DFT-LDA predicts that polar orthorhombic (Pca21) Hf0.5Zr0.5O2 ((111) film at 0% biaxial strain, one quasi-random Hf16Zr16O64 cell, single domain, axis 1 the long one and 3 along the polarization as counted from fluorite) (remark: not checked against measurements) has a second-order elastic constant C44 of 92 GPa, a second-order elastic constant C55 of 98 GPa and a second-order elastic constant C66 of 138 GPa.
r²SCAN+rVV10 predicts that barium-doped Hf₀.₅Zr₀.₅O₂ in the polar Pca2_1 phase, Ba on 3.12% of cation sites with compensating V_O on 1.56% of O sites (biaxially strained (-1%) (001) film, one Zr₁₆Hf₁₅BaO₆₃ special quasi-random supercell, monodomain state, direction 1 the long axis and direction 3 the polar axis, with P measured from fluorite) (remark: not checked against measurements) has a second-order elastic constant C44 of 92 GPa, a second-order elastic constant C55 of 93 GPa and a second-order elastic constant C66 of 129 GPa.
r²SCAN+rVV10 predicts that Ti-substituted Pca2₁ HfO₂, 3.12% of cation sites (mechanically free, single Hf₃₁TiO₆₄ SQS, monodomain, long axis as 1, polarization as 3, sign of P taken from the fluorite reference) (remark: not checked against measurements) has a second-order elastic constant C44 of 98 GPa, a second-order elastic constant C55 of 97 GPa and a second-order elastic constant C66 of 140 GPa.
GGA-PBEsol predicts that Sc,Ta-codoped polar orthorhombic Hf₀.₅Zr₀.₅O₂ (Pca2₁) with 3.12% Sc and 3.12% Ta on the cation sites (mechanically free, single Hf₁₅Zr₁₅ScTaO₆₄ SQS, monodomain, long axis as 1, polarization as 3, sign of P taken from the fluorite reference) (remark: not checked against measurements) has a second-order elastic constant C44 of 86 GPa, a second-order elastic constant C55 of 88 GPa and a second-order elastic constant C66 of 127 GPa.
r²SCAN gives beryllium-doped HfO₂ in the polar Pca2_1 phase, Be on 6.25% of cation sites with compensating V_O on 3.12% of O sites (mechanically free, single Hf₃₀Be₂O₆₂ SQS, monodomain, long axis as 1, polarization as 3, sign of P taken from the fluorite reference) (remark: not checked against measurements) a second-order elastic constant C44 of 81 GPa, a second-order elastic constant C55 of 68 GPa and a second-order elastic constant C66 of 103 GPa.
r²SCAN+rVV10 gives Ce-substituted Pca2₁ ZrO₂, 6.25% of cation sites (biaxially strained (-3%) (111) film, one Zr₃₀Ce₂O₆₄ special quasi-random supercell, monodomain state, direction 1 the long axis and direction 3 the polar axis, with P measured from fluorite) (remark: not checked against measurements) a second-order elastic constant C44 of 86 GPa, a second-order elastic constant C55 of 92 GPa and a second-order elastic constant C66 of 128 GPa.
r²SCAN gives polar orthorhombic (Pca21) ZrO2 with Zn on 3.12% of the cation sites and compensating vacancies on 1.56% of the O sites (stress-free, one quasi-random Zr31ZnO63 cell, single domain, axis 1 the long one and 3 along the polarization as counted from fluorite) (remark: not checked against measurements) a second-order elastic constant C44 of 78 GPa, a second-order elastic constant C55 of 74 GPa and a second-order elastic constant C66 of 109 GPa.
GGA-PBEsol gives polar orthorhombic (Pca21) ZrO2 ((011) film at -3% biaxial strain, single domain, axis 1 the long one and 3 along the polarization as counted from fluorite) (remark: not checked against measurements) a second-order elastic constant C44 of 77 GPa, a second-order elastic constant C55 of 94 GPa and a second-order elastic constant C66 of 135 GPa.